Calculated properties

We ran PBEsol on V(Ti)⁰ in CNTiZr (R3m) (28-atom cell, from the pure elements) and found that its ΔEf is 6.30 eV.

We ran PBEsol on V(Ge)⁰ in Ge₂Mo₂Ru₃Si₃ (P2/m) (30-atom cell) and found that its electronic DOS in a window of about ±0.4 eV centered on the Fermi energy is 0.562 states/eV per atom.

When Sc₂Y₃ (R3̄m) is calculated with PBEsol, the electronic DOS in a window of about ±0.2 eV centered on the Fermi energy is 1.499 states/eV per atom, the shear modulus (VRH average) is 25.62 GPa, the Hill-averaged Young's modulus is 64.64 GPa, the C11 is 85.81 GPa, the C12 is 27.73 GPa and the C13 is 22.19 GPa.

We ran DSH on delafossite CuLaO₂ and found that its calculated widest band gap in the vicinity of the Fermi level is 4.721 eV and its calculated E_gap (HOMO-LUMO) is 4.721 eV.

When CsF₄Rb (Cmmm) is calculated with BEEF-vdW, the electronic DOS in a window of about ±0.4 eV centered on the Fermi energy is 0.726 states/eV per atom.

We ran LDA on SSc₃Se₂ (Immm) (remark: doubtful: it includes the strain energy of another functional's geometry) and found that its formation energy per atom is -1.91 eV per atom.

When HfTi3Pt18In2 (I4mm) is calculated with PET-OMAD-S (machine-learned potential), the shear modulus (VRH average) is 94.52 GPa, the Hill-averaged Young's modulus is 248.7 GPa, the ω_max(Γ) of the simulation cell is 250.1 1/cm, the enthalpy of mixing ΔH_mix from the P4/mmm end members Ti₂Pt₉In and Hf₂Pt₉In is 2.814 meV atom⁻¹, the Poisson's ratio (Voigt–Reuss–Hill average) is 0.316 and the longitudinal wave speed cL in a polycrystal is 4.372 km s⁻¹.

When Cᵢ⁰ in PdS₂Y₄ (Cmcm) (28-atom cell) is calculated with vdW-DF3-opt1, the electronic DOS in a window of about ±0.4 eV centered on the Fermi energy is 0.639 states/eV per atom.

When Al(Pt) in Ca₃Ga₄Pt₂ (C2/m) (1 in 6) is calculated with HSE06, the electronic DOS in a window of about ±0.4 eV centered on the Fermi energy is 0.395 states/eV per atom.

We ran r2SCAN on a (100)-oriented surface of MgMnSi (P4/nmm) (9.5 Å film) and found that its electronic DOS in a window of about ±0.2 eV centered on the Fermi energy is 0.479 states/eV per atom, its DOS spin polarization near EF is -10.09 % and its max. atomic spin moment ms is 3.694 μB.

When Sn(Ge) in GeLaZr (I4/mmm) (1 in 10) is calculated with PET-MAD-S 1.6 (machine-learned potential), the energy of substitution is 0.30 eV.

When a (100) thin film of CdMgO₆Zn₄ (about 13 Å thick ({001} on the underlying tetragonal axes), with Sn for the outermost Zn) is calculated with HSE06, the calculated lowest direct bandgap is 2.797 eV.

We ran PBEsol on a neutral O vacancy in CaY2AlO (P4/mmm) (30-atom cell) and found that its electronic DOS in a window of about ±0.4 eV centered on the Fermi energy is 0.520 states/eV per atom.

We ran rVV10 on FeO₃Pb (R3̄) (remark: doubtful) and found that its volume per atom is 14.7 Å³ per atom.

When V(Cr)⁰ (site 1 of 2) in C₃Cr₂Ta₄ (P3m1) (36-atom cell, from the pure elements) is calculated with PBEsol, the ΔEf is 3.70 eV.

We ran r2SCAN on a (100)-oriented surface of F₄Tl₂Zn (I4/mmm) (8.2 Å film) and found that its conduction band minimum below the vacuum level is 2.22 eV.

When Ga(Fe) (site 3 of 5) in Co₃Fe₅Pt₈ (Pm) (1 in 10) is calculated with PBEsol, the energy of substitution is -0.79 eV.

We ran r2SCAN on Sc3As2S (Immm) and found that its lattice constant a is 3.811 angstrom, its length of lattice vector b is 5.394 angstrom, its c is 11.44 angstrom, its volumetric mass density is 4.475 g/cm³, its avg. NN distance rNN is 2.694 angstrom and its minimum distance between any two atoms is 2.692 angstrom.

When a (010)-oriented surface of Pt₂Se₂Y₇ (Imm2) (15.1 Å film) is calculated with optB88-vdW (remark: doubtful: it includes the strain energy of another functional's geometry), the surface energy γ is 1.56 J/m².

When a (112̄0)-oriented surface of Au₂MgYZn₂ (P3̄m1) (8.9 Å film) is calculated with PET-MAD-S 1.6 (machine-learned potential), the surface energy γ is 1.28 J/m².

When Te(S) (site 2 of 2) in a sheet of I₂S₂Zr (1 in 12) is calculated with mTASK, the ionization potential is 6.15 eV.

We ran r2SCAN+D3(BJ)-ATM+SOC on a sheet of Mo4S5Se2Te (Pm) (1 layer) and found that its cleavage energy Ecl is 0.31 J/m².

We ran r2SCAN+D3(BJ) on Al₃Ti (I4/mmm) and found that its electronic DOS in a window of about ±0.4 eV centered on the Fermi energy is 0.349 states/eV per atom.

When a (110)-oriented surface of AgZn₄ (I4/m) (8.7 Å film) is calculated with LDA (remark: doubtful: it includes the strain energy of another functional's geometry), the surface energy γ is 1.21 J/m².

When Sb substituting for Pb in Rb2CdPb (Cmcm) (1 in 8) is calculated with r2SCAN, the lattice constant a is 11.45 angstrom, the length of lattice vector b is 8.958 angstrom, the c is 6.655 angstrom, the average bond length at the dopant site (2 nearest neighbors) is 2.847 angstrom and the atomic volume change ΔΩ/Ω0 is -0.994 %.

We ran PET-MAD-S 1.6 (machine-learned potential) on Hf₂N₄VZr (R3m) and found that its shear modulus (VRH average) is 130.7 GPa, its Hill-averaged Young's modulus is 330.2 GPa, its C11 is 389.6 GPa, its C12 is 134.2 GPa, its C13 is 169.2 GPa and its C33 is 372.8 GPa.

We ran MACE-MPA-0 (machine-learned potential) on the (11-20) surface of PtNi3Al6 (P3m1) (6.1 Å film) and found that its surface energy γ is 1.46 J/m².

When ScTe₄Y (C2/c) is calculated with r2SCAN, the electronic DOS in a window of about ±0.4 eV centered on the Fermi energy is 0.293 states/eV per atom and the enthalpy of mixing ΔH_mix from the Immm end members ScTe₂ and YTe₂ is 9.752 meV atom⁻¹.

When V(In)⁰ (site 4 of 6) in AlAsIn₆P₆ (R3m) (42-atom cell, from the pure elements) is calculated with SevenNet-l3i5 (machine-learned potential), the ΔEf is 3.31 eV.

When Pt substituting for Ni in ScNi6Si6 (P6/mmm) (16.7% Pt) is calculated with LDA, the electronic DOS in a window of about ±0.4 eV centered on the Fermi energy is 0.463 states/eV per atom.

We ran HISS+SOC on a (010)-oriented surface of antipolar orthorhombic HfO₂ (5.0 Å film) and found that its conduction band minimum below the vacuum level is 2.75 eV. In experiments on HfO2 (phase not stated), the electron affinity is 2.5 eV.

We ran PBEsol on a neutral In-on-Pd antisite (site 1 of 2) in CaPd6In6 (C2/m) (26-atom cell) and found that its electronic DOS in a window of about ±0.4 eV centered on the Fermi energy is 0.440 states/eV per atom.